DFT results

When CrFe₃O₆ (space group R3, #146) is calculated with TPSS (remark: doubtful: it includes the strain energy of another functional's geometry), the formation energy is -1.5 eV/atom.

We ran GGA-PBE on LuInGa₂O₆ (space group Cm, #8) (remark: doubtful) and found that its formation energy is -2.1 eV/atom.

We ran SCAN on Al₆P₂As₃Sb (space group P3m1, #156) (remark: doubtful: it includes the strain energy of another functional's geometry) and found that its formation energy is -0.3 eV/atom.

We ran LDA on Al₃B₃N₄As₂ (space group P3m1, #156) (remark: doubtful: it includes the strain energy of another functional's geometry) and found that its formation energy is -0.2 eV/atom.

We ran PET-OMat-S+D3(BJ) (machine-learned potential) on lithium aluminum chloride (space group P4̄m2, #115) and found that its formation energy is -1.6 eV/atom.

When ZnSnPSb (space group I212121) is calculated with GGA-PBEsol, the formation energy is -0.1 eV/atom.

When ScInAlN₃ (space group P3̄m1, #164) (ordered, space group P3̄m1, 17% unlike pairs) is calculated with GGA-PBEsol, the formation energy is -1.0 eV/atom.

We ran GGA-PBE on Pb2SbNbO6 (space group P4/mmm) (remark: doubtful: it includes the strain energy of another functional's geometry) and found that its formation energy is -1.6 eV/atom.

We ran GGA-PBEsol on FePtCdPb (space group P4mm) and found that its formation energy is 0.3 eV/atom.

When Cd₂CrO₄ (space group I4/mmm, #139) is calculated with r²SCAN (remark: doubtful: it includes the strain energy of another functional's geometry), the formation energy is -1.5 eV/atom.

When Pt₅NiGe₂Si₂ (space group Cm, #8) is calculated with GGA-PBE (remark: doubtful: it includes the strain energy of another functional's geometry), the formation energy is -0.5 eV/atom.

We ran PET-OMAD-S (machine-learned potential) on RbGeBr₂I (space group P4/mmm, #123) and found that its formation energy is -1.1 eV/atom.

We ran SevenNet-l3i5 (machine-learned potential) on LiAgTa₂O₆ (space group R3, #146) and found that its formation energy is -2.3 eV/atom.

We ran PET-MAD-S 1.6 (machine-learned potential) on Au₄NI (space group I4̄m2, #119) and found that its formation energy is 0.6 eV/atom.

When GaB₃P₄ (space group P4̄3m, #215) is calculated with PBE+D3(BJ), the formation energy is -0.2 eV/atom.

We ran GGA-PBEsol on lead(II) sulfide (space group Cmcm, #63) (remark: doubtful: it includes the strain energy of another functional's geometry) and found that its formation energy is -0.5 eV/atom. When PbS (Fm-3m) is measured, the formation enthalpy is -99 kJ/mol (298 K).